First-principles data

formula & system & method & remark & average ICOHP of the F-Si bonds for added F coordinated to 1 Si [eV] & mean ICOBI per F–Si bond, added F with 1 Si neighbors \\
\hline
H-passivated 4H-SiC(000-1), one H per surface C, after H→F exchange of 9.2 atoms per nm² & 0.98 nm² slab cell & r²SCAN+rVV10 & a rebuilt layer, which a real surface needn't reach; from a provisional projection; on the hexagonally stacked one of this polytype's two terraces; this coverage is unstable against its neighbours, or a lower structure was missed & -8.98 & 0.68 \\